Calculated properties

LaAs2O4I in P4/mmm was studied in DFT-HSE06, where its calculated band gap equals 0.0 eV.